DFT results

When polar orthorhombic (Pca21) Hf0.5Zr0.5O2 with N on 3.12% of the anion sites and compensating vacancies on 1.56% of the O sites ((001) film with εxx = εyy = -2% in the film plane, one quasirandom Hf16Zr16O61N2 supercell, monodomain, index 1 for the long axis, index 3 for the polarization direction relative to fluorite) is calculated with r²SCAN (remark: not checked against measurements), the elastic constant C44 is 89 GPa, the elastic constant C55 is 96 GPa and the elastic constant C66 is 137 GPa. When o-ZrO2 (Pca21) with 12.5 cation % Al filled layer by layer into adjacent cation planes stacked along [001] and compensating vacancies at 3.12% of the O positions (no applied stress, Zr28Al4O62 model cell, single-domain crystal, axis convention: 1 the longest axis, 3 parallel to P on the fluorite-referenced branch) is calculated with r²SCAN+rVV10 (remark: not checked against measurements; the polar phase is strongly distorted), the elastic constant C44 is 61 GPa, the elastic constant C55 is 35 GPa and the elastic constant C66 is 91 GPa.